Formula, Case, Functional, Remark, "Solution energy per Be, taking up wurtzite BeO and giving off monoclinic HfO2 [eV per Be]", Doping-induced change in the vacuum level difference (dopant-side surface minus opposite surface) [eV]
free-standing (101) slab of tetragonal (P42/nmc) Hf0.5Zr0.5O2 with 6 cation layers, "(hkl) relative to a 3.6 Å × 3.6 Å × 5.2 Å cell, planes alternately Hf and Zr, adsorbate-free, 1 Be on Hf sites with 1 V_O per 45 Å² cell, dopants one cation layer below the surface", r2SCAN+rVV10, not checked against measurements; the doped film is only metastable, 1.613, -0.87